{"formula": "cubic quadruple perovskite CdMn7O12", "case": "neutral vacant Mn site (6-fold site), 40-atom cell", "xc": "PBEsol+U", "D(E) averaged from about 0.4 eV below to about 0.4 eV above EF [states/eV per atom]": 0.161, "spin polarization ratio near the Fermi energy [%]": 99.85, "net μ_spin per cell [μB]": 47, "highest spin magnetic moment among all atomic sites [μB]": 3.921}
{"formula": "A15 W3Si", "sg": "Pm-3n", "xc": "r²SCAN-L", "D(E) averaged from about 0.4 eV below to about 0.4 eV above EF [states/eV per atom]": 0.444}
{"formula": "Sc3MgN", "sg": "P1", "case": "O at the N position (site 2 of 2), 1 in 6", "xc": "OFR2", "D(E) averaged from about 0.4 eV below to about 0.4 eV above EF [states/eV per atom]": 0.921}
{"formula": "TiW2HfSi4", "sg": "Pm", "case": "Ta at the Ti position, 1 in 4", "xc": "r2SCAN", "D(E) averaged from about 0.4 eV below to about 0.4 eV above EF [states/eV per atom]": 0.352}
{"formula": "Ta2VHfGe2", "sg": "I4mm", "xc": "PBEsol", "D(E) averaged from about 0.4 eV below to about 0.4 eV above EF [states/eV per atom]": 0.625, "shear modulus (VRH average) [GPa]": 38.21, "VRH-averaged elastic modulus E [GPa]": 106.6, "elastic constant C11 [GPa]": 198.0, "elastic constant C12 [GPa]": 193.9, "elastic constant C13 [GPa]": 101.6}
{"formula": "Ga3ZnTi12", "sg": "P4/mmm", "case": "In at the Ga position (site 2 of 2), 1 in 6", "xc": "r²SCAN+SOC", "D(E) averaged from about 0.4 eV below to about 0.4 eV above EF [states/eV per atom]": 1.089}
{"formula": "HfGe", "sg": "Fm-3m", "case": "Al substituting for Ge, 1 in 16", "xc": "r²SCAN+SOC", "D(E) averaged from about 0.4 eV below to about 0.4 eV above EF [states/eV per atom]": 0.220}
{"formula": "Sn3Ti2S6Se4", "sg": "P-1", "xc": "r²SCAN+rVV10", "D(E) averaged from about 0.4 eV below to about 0.4 eV above EF [states/eV per atom]": 0.151}
{"formula": "Hf3AuN", "sg": "Pm-3m", "case": "neutral Au-on-Hf antisite, 40-atom cell", "xc": "r2SCAN", "D(E) averaged from about 0.4 eV below to about 0.4 eV above EF [states/eV per atom]": 0.499}
{"formula": "LaCaSe2", "sg": "I4_1/amd", "case": "neutral vacant Ca site, 32-atom cell", "xc": "LDA", "D(E) averaged from about 0.4 eV below to about 0.4 eV above EF [states/eV per atom]": 0.340}
{"formula": "PtBa2Si", "sg": "R3m", "case": "neutral antisite Pt on the Si sublattice, 28-atom cell", "xc": "r2SCAN", "D(E) averaged from about 0.4 eV below to about 0.4 eV above EF [states/eV per atom]": 0.765}
{"formula": "GaTa2C MAX phase", "sg": "P6_3/mmc", "case": "Lu at the Ta position, 1 in 16", "xc": "r2SCAN", "D(E) averaged from about 0.4 eV below to about 0.4 eV above EF [states/eV per atom]": 0.328}
{"formula": "Ni2Ge", "sg": "P6_3/mmc", "case": "Ru at the Ge position, 1 in 12", "xc": "PBEsol", "D(E) averaged from about 0.4 eV below to about 0.4 eV above EF [states/eV per atom]": 0.716, "spin polarization ratio near the Fermi energy [%]": -1.50, "net μ_spin per cell [μB]": 1.192, "highest spin magnetic moment among all atomic sites [μB]": 0.543}
{"formula": "MnCoGa2", "sg": "P4/mmm", "case": "Ir substituting for Co, 1 in 8", "xc": "rVV10", "D(E) averaged from about 0.4 eV below to about 0.4 eV above EF [states/eV per atom]": 0.551, "spin polarization ratio near the Fermi energy [%]": -19.78, "net μ_spin per cell [μB]": 18.87, "highest spin magnetic moment among all atomic sites [μB]": 2.589}
{"formula": "AlWNb2C2", "sg": "P6_3mc", "xc": "PBEsol", "D(E) averaged from about 0.4 eV below to about 0.4 eV above EF [states/eV per atom]": 0.393}
{"formula": "Y2ScZn", "sg": "P4mm", "case": "neutral Sc vacancy, 32-atom cell", "xc": "PBEsol", "D(E) averaged from about 0.4 eV below to about 0.4 eV above EF [states/eV per atom]": 1.263}
{"formula": "AlGa2CuSr", "sg": "I-4m2", "case": "Au at the Cu position, 1 in 5", "xc": "HSEsol", "D(E) averaged from about 0.4 eV below to about 0.4 eV above EF [states/eV per atom]": 0.304}
{"formula": "Al4Ca", "sg": "Fmmm", "xc": "LDA", "D(E) averaged from about 0.4 eV below to about 0.4 eV above EF [states/eV per atom]": 0.362}
{"formula": "Hf2Ti3C2N3", "sg": "R-3m", "case": "Sn at the Hf position, 1 in 8", "xc": "HSE06", "D(E) averaged from about 0.4 eV below to about 0.4 eV above EF [states/eV per atom]": 0.257}
{"formula": "MoNb2TaS8", "sg": "P-6m2", "case": "Sc at the Ta position, 1 in 4", "xc": "r²SCAN+D3(BJ)", "D(E) averaged from about 0.4 eV below to about 0.4 eV above EF [states/eV per atom]": 0.288, "spin polarization ratio near the Fermi energy [%]": -36.59, "highest spin magnetic moment among all atomic sites [μB]": 0.578}
{"formula": "cubic Laves phase Co2Yb", "case": "Ti at the Yb position, 12.5% Ti", "xc": "PBEsol", "remark": "doubtful; 4f moments left out", "D(E) averaged from about 0.4 eV below to about 0.4 eV above EF [states/eV per atom]": 1.287, "spin polarization ratio near the Fermi energy [%]": -42.25, "net μ_spin per cell [μB]": 11.17}
{"formula": "Ir7Mo", "sg": "Fm-3m", "case": "neutral vacant Ir site (next to 10 Ir and 2 Mo), 32-atom cell", "xc": "PBEsol", "D(E) averaged from about 0.4 eV below to about 0.4 eV above EF [states/eV per atom]": 0.822}
{"formula": "ZrNbNi2Ge4", "sg": "P4mm", "xc": "r²SCAN+rVV10", "D(E) averaged from about 0.4 eV below to about 0.4 eV above EF [states/eV per atom]": 0.444, "spin polarization ratio near the Fermi energy [%]": -15.33, "highest spin magnetic moment among all atomic sites [μB]": 0.497}
{"formula": "SnPtNb14", "sg": "Cmmm", "case": "neutral antisite Pt on the Nb sublattice (site 2 of 6), 32-atom cell", "xc": "PBEsol", "D(E) averaged from about 0.4 eV below to about 0.4 eV above EF [states/eV per atom]": 0.900}
{"formula": "CoNb3", "sg": "Pm-3n", "case": "neutral antisite Nb on the Co sublattice, 32-atom cell", "xc": "r2SCAN", "D(E) averaged from about 0.4 eV below to about 0.4 eV above EF [states/eV per atom]": 0.916}
{"formula": "TaVMoC2", "sg": "R3m", "case": "neutral Mo-on-V antisite, 35-atom cell", "xc": "HSE06", "D(E) averaged from about 0.4 eV below to about 0.4 eV above EF [states/eV per atom]": 0.480}
{"formula": "Pd8Sc2Te", "sg": "P4/mmm", "xc": "MS-B86bl", "D(E) averaged from about 0.4 eV below to about 0.4 eV above EF [states/eV per atom]": 0.299}
{"formula": "Ag2Au9Pd", "sg": "P4/mmm", "xc": "r²SCAN+SOC", "D(E) averaged from about 0.4 eV below to about 0.4 eV above EF [states/eV per atom]": 0.288}
{"formula": "SnAl5CaBa4", "sg": "P-6m2", "case": "neutral Ba interstitial, 33-atom cell", "xc": "HSE06", "D(E) averaged from about 0.4 eV below to about 0.4 eV above EF [states/eV per atom]": 0.255}
{"formula": "Zn3PdSr4", "sg": "Pmm2", "case": "neutral Zn interstitial, 32-atom cell", "xc": "PBEsol", "D(E) averaged from about 0.4 eV below to about 0.4 eV above EF [states/eV per atom]": 0.657}
{"formula": "Ta3RuSe8", "sg": "Cm", "case": "Sb substituting for Se (site 3 of 4), 1 in 16", "xc": "HSE06", "remark": "doubtful: the cells may differ in a second way, such as a distortion that only some of them made, so their differences needn't come from the stated change", "D(E) averaged from about 0.4 eV below to about 0.4 eV above EF [states/eV per atom]": 0.271}
{"formula": "Y3Sb2S", "sg": "P-3m1", "case": "Pb at the Sb position, 1 in 8", "xc": "AM05", "D(E) averaged from about 0.4 eV below to about 0.4 eV above EF [states/eV per atom]": 0.311}